First-principles data

## polar orthorhombic (Pca21) Hf<sub>0.5</sub>Zr<sub>0.5</sub>O<sub>2</sub> with Eu on 6.25% of the cation sites and compensating vacancies on 1.56% of the O sites, at zero stress, single quasirandom Hf<sub>15</sub>Zr<sub>15</sub>Eu<sub>2</sub>O<sub>63</sub> supercell without domain walls, tensor axes: 1 long axis, 3 along P (P = 0 in fluorite)
r2SCAN+rVV10 results
remark: not checked against measurements
piezoelectric constant e33: -1.55 C/m²
piezoelectric constant e31: -1.41 C/m²
piezoelectric constant e32: -1.68 C/m²
piezoelectric constant e15: -0.21 C/m²
piezoelectric constant e24: 0.65 C/m²

## polar orthorhombic (Pca21) Hf<sub>0.5</sub>Zr<sub>0.5</sub>O<sub>2</sub> with Sc on 6.25% of the cation sites and compensating vacancies on 1.56% of the O sites, (111) film, 0% biaxial strain, Hf<sub>15</sub>Zr<sub>15</sub>Sc<sub>2</sub>O<sub>63</sub> SQS cell, single domain, axis 1 = long axis, axis 3 ∥ P (fluorite reference)
r2SCAN+rVV10 results
remark: not checked against measurements
piezoelectric constant e33: -1.24 C/m²
piezoelectric constant e31: -1.29 C/m²
piezoelectric constant e32: -1.49 C/m²
piezoelectric constant e15: -0.19 C/m²
piezoelectric constant e24: 0.68 C/m²

## Y-substituted wurtzite AlN (8.33% cation-site substitution), (0001) thin film under -3% biaxial strain, one quasirandom Al<sub>44</sub>Y<sub>4</sub>N<sub>48</sub> supercell, monodomain state
r2SCAN+rVV10 results
remark: not checked against measurements
piezoelectric constant e33: 1.14 C/m²
piezoelectric constant e31: -0.80 C/m²
piezoelectric constant e15: -0.60 C/m²
piezoelectric constant e31,f of a clamped film: -1.16 C/m²

## Ce-substituted Pca2₁ ZrO<sub>2</sub>, 6.25% of cation sites, (001) film, -2% biaxial strain, Zr<sub>30</sub>Ce<sub>2</sub>O<sub>64</sub> SQS cell, single domain, axis 1 = long axis, axis 3 ∥ P (fluorite reference)
LDA results
remark: not checked against measurements
piezoelectric constant e33: -1.32 C/m²
piezoelectric constant e31: -0.50 C/m²
piezoelectric constant e32: -1.87 C/m²
piezoelectric constant e15: 0.05 C/m²
piezoelectric constant e24: 0.93 C/m²

## FE o-phase HfO<sub>2</sub> (Pca2_1) containing substitutional Al (12.5% of cations, filling adjacent bc cation planes in turn) and compensating O vacancies (3.12% of O sites), σ = 0, Hf<sub>28</sub>Al<sub>4</sub>O<sub>62</sub> simulation cell, monodomain, direction 1 = longest axis, direction 3 = +P defined from the fluorite structure
r2SCAN+rVV10 results
remark: not checked against measurements
piezoelectric constant e33: -2.08 C/m²
piezoelectric constant e31: -1.99 C/m²
piezoelectric constant e32: -1.49 C/m²
piezoelectric constant e15: -0.26 C/m²
piezoelectric constant e24: 0.58 C/m²

## polar orthorhombic (Pca21) Hf<sub>0.5</sub>Zr<sub>0.5</sub>O<sub>2</sub> with Al on 6.25% of the cation sites and compensating vacancies on 1.56% of the O sites, at zero stress, single quasirandom Hf<sub>15</sub>Zr<sub>15</sub>Al<sub>2</sub>O<sub>63</sub> supercell without domain walls, tensor axes: 1 long axis, 3 along P (P = 0 in fluorite)
r2SCAN+rVV10 results
remark: not checked against measurements
piezoelectric constant e33: -1.37 C/m²
piezoelectric constant e31: -1.73 C/m²
piezoelectric constant e32: -1.68 C/m²
piezoelectric constant e15: -0.28 C/m²
piezoelectric constant e24: 0.94 C/m²

## wurtzite GaN with Zn on 8.33% of the cation sites and Ti on 8.33% of the cation sites, (0001) film at 0% biaxial strain, one quasi-random Ga40Zn4Ti4N48 cell, single domain
LDA results
remark: not checked against measurements
piezoelectric constant e33: 0.95 C/m²
piezoelectric constant e31: -0.46 C/m²
piezoelectric constant e15: -0.27 C/m²
piezoelectric constant e31,f of a clamped film: -0.75 C/m²

## polar o-Hf<sub>0.5</sub>Zr<sub>0.5</sub>O<sub>2</sub> co-doped with cation-site Nb (12.5%) and anion-site N (6.25%), at zero stress, single quasirandom Hf<sub>14</sub>Zr<sub>14</sub>Nb<sub>4</sub>O<sub>60</sub>N<sub>4</sub> supercell without domain walls, tensor axes: 1 long axis, 3 along P (P = 0 in fluorite)
r2SCAN+rVV10 results
remark: not checked against measurements
piezoelectric constant e33: -1.39 C/m²
piezoelectric constant e31: -2.06 C/m²
piezoelectric constant e32: -1.84 C/m²
piezoelectric constant e15: -0.37 C/m²
piezoelectric constant e24: 0.77 C/m²

## B-substituted wurtzite AlN (8.33% cation-site substitution), (0001) thin film under 0% biaxial strain, one quasirandom Al<sub>44</sub>B<sub>4</sub>N<sub>48</sub> supercell, monodomain state
r2SCAN results
remark: not checked against measurements
piezoelectric constant e33: 1.34 C/m²
piezoelectric constant e31: -0.51 C/m²
piezoelectric constant e15: -0.22 C/m²
piezoelectric constant e31,f of a clamped film: -0.89 C/m²

## Sc-substituted wurtzite GaN (58.3% cation-site substitution), single-domain, fully relaxed Sc<sub>28</sub>Ga<sub>20</sub>N<sub>48</sub> supercell, one special quasi-random structure
PBEsol results
remark: not checked against measurements
piezoelectric constant e33: 4.34 C/m²
piezoelectric constant e31: -0.83 C/m²
piezoelectric constant e15: -0.10 C/m²
piezoelectric constant e31,f of a clamped film: -5.91 C/m²

## Sc,Nb-codoped polar orthorhombic Hf<sub>0.5</sub>Zr<sub>0.5</sub>O<sub>2</sub> (Pca2₁) with 12.5% Sc and 12.5% Nb on the cation sites, at zero stress, single quasirandom Hf<sub>12</sub>Zr<sub>12</sub>Sc<sub>4</sub>Nb<sub>4</sub>O<sub>64</sub> supercell without domain walls, tensor axes: 1 long axis, 3 along P (P = 0 in fluorite)
r2SCAN+rVV10 results
remark: not checked against measurements
piezoelectric constant e33: -1.56 C/m²
piezoelectric constant e31: -2.14 C/m²
piezoelectric constant e32: -1.88 C/m²
piezoelectric constant e15: -0.36 C/m²
piezoelectric constant e24: 0.71 C/m²

## polar orthorhombic (Pca21) HfO<sub>2</sub> with Tm on 12.5% of the cation sites and compensating vacancies on 3.12% of the O sites, at zero stress, single quasirandom Hf<sub>28</sub>Tm<sub>4</sub>O<sub>62</sub> supercell without domain walls, tensor axes: 1 long axis, 3 along P (P = 0 in fluorite)
r2SCAN+rVV10 results
remark: not checked against measurements
piezoelectric constant e33: -0.68 C/m²
piezoelectric constant e31: -0.04 C/m²
piezoelectric constant e32: -1.05 C/m²
piezoelectric constant e15: 0.25 C/m²
piezoelectric constant e24: 0.67 C/m²